Calculated properties

crystal & symmetry & case & functional & IP [eV] \\
\hline
CrVO4-type VFeO₄ & - & (011) surface & r2SCAN meta-GGA & 7.6 \\
V₂MnO₅ & Cmcm & (010) surface & r2SCAN meta-GGA & 5.7 \\
BiCaO₃ & P2₁/c & (011) surface & r2SCAN+rVV10 & 4.3 \\
beta-VO(SO4) & Pnma & (101) surface & r2SCAN+rVV10 & 6.7 \\